DFT results

Within PBEsol+D3(BJ), AlGa2Ba2Si (#115) (remark: doubtful: it includes the strain energy of another functional's geometry) is found to have an E_mix (ref. BaGaAl and BaGaSi, both P4/nmm) of 12.80 meV/atom.